Calculated properties

At6PaRb2 (Fm-3m) by r2SCAN+rVV10 → electrons per atom (filled shells, Rb 4p) 6.0, band centre from the valence band top (filled shells, Rb 4p) -11.99 eV, electrons per atom (filled shells, Pa 6d) 2.5, band centre from the valence band top (filled shells, Pa 6d) -3.77 eV, electrons per atom (filled shells, Pa 5f) 1.9, band centre from the valence band top (filled shells, Pa 5f) -0.78 eV
rocksalt ClRb by r2SCAN+rVV10 → electrons per atom (filled shells, Rb 4p) 6.0, band centre from the valence band top (filled shells, Rb 4p) -8.14 eV, electrons per atom (filled shells, Cl 3p) 5.8, band centre from the valence band top (filled shells, Cl 3p) -0.32 eV
BiLa2Rh4Sb3 (P-4m2) by r2SCAN → electrons per atom (filled shells, La 5d) 2.1, band centre from the Fermi level (filled shells, La 5d) -2.38 eV, electrons per atom (filled shells, La 4f) 0.2, band centre from the Fermi level (filled shells, La 4f) -1.73 eV, electrons per atom (filled shells, Rh 4d) 8.5, band centre from the Fermi level (filled shells, Rh 4d) -2.58 eV
Cu2Ti2Zn2Zr (C2/m) by r2SCAN → electrons per atom (filled shells, Zn 3d) 9.9, band centre from the Fermi level (filled shells, Zn 3d) -7.14 eV
BiCaY (I4/mmm) by r2SCAN+rVV10 → electrons per atom (filled shells, Y 4d) 2.2, band centre from the Fermi level (filled shells, Y 4d) -1.64 eV, electrons per atom (filled shells, Bi 6s) 1.7, band centre from the Fermi level (filled shells, Bi 6s) -11.38 eV, electrons per atom (filled shells, Bi 6p) 4.4, band centre from the Fermi level (filled shells, Bi 6p) -2.91 eV
Bi2CoLa5 (Pbam) by r2SCAN+rVV10 → electrons per atom (filled shells, La 5d) 2.2, band centre from the Fermi level (filled shells, La 5d) -1.66 eV, electrons per atom (filled shells, La 4f) 0.2, band centre from the Fermi level (filled shells, La 4f) -1.49 eV, electrons per atom (filled shells, Co 3d) 7.8, band centre from the Fermi level (filled shells, Co 3d) -1.84 eV
BaF6Fe (I4/mmm) by r2SCAN+U → electrons per atom (filled shells, Ba 5p) 5.9, band centre from the valence band top (filled shells, Ba 5p) -9.78 eV, electrons per atom (filled shells, Fe 3d) 5.4, band centre from the valence band top (filled shells, Fe 3d) -6.00 eV, electrons per atom (filled shells, F 2p) 5.7, band centre from the valence band top (filled shells, F 2p) -2.63 eV
AsLa3NS (P21/m) by r2SCAN+rVV10 → electrons per atom (filled shells, As 4p) 3.8, band centre from the Fermi level (filled shells, As 4p) -2.32 eV, electrons per atom (filled shells, N 2p) 3.8, band centre from the Fermi level (filled shells, N 2p) -2.71 eV, electrons per atom (filled shells, S 3p) 4.6, band centre from the Fermi level (filled shells, S 3p) -4.43 eV
Ba6Ga3Zn (P21/m) by r2SCAN → electrons per atom (filled shells, Ga 4p) 2.9, band centre from the Fermi level (filled shells, Ga 4p) -1.04 eV
C2H8B2F6LiNO (Cmcm) by r2SCAN+rVV10 → electrons per atom (filled shells, B 2p) 0.9, band centre from the valence band top (filled shells, B 2p) -4.97 eV, electrons per atom (filled shells, C 2p) 3.2, band centre from the valence band top (filled shells, C 2p) -2.69 eV, electrons per atom (filled shells, O 2p) 5.1, band centre from the valence band top (filled shells, O 2p) -2.39 eV
AuFeNi (Imm2) by r2SCAN → electrons per atom (filled shells, Fe 3d) 6.6, band centre from the Fermi level (filled shells, Fe 3d) -3.65 eV, electrons per atom (filled shells, Ni 3d) 8.9, band centre from the Fermi level (filled shells, Ni 3d) -2.03 eV, electrons per atom (filled shells, Au 5d) 9.7, band centre from the Fermi level (filled shells, Au 5d) -5.23 eV
Hf2N6TaZr3 (C2/m) by r2SCAN → electrons per atom (filled shells, Hf 5d) 2.3, band centre from the Fermi level (filled shells, Hf 5d) -5.04 eV, electrons per atom (filled shells, Zr 4d) 2.5, band centre from the Fermi level (filled shells, Zr 4d) -4.29 eV, electrons per atom (filled shells, Ta 5d) 3.3, band centre from the Fermi level (filled shells, Ta 5d) -4.26 eV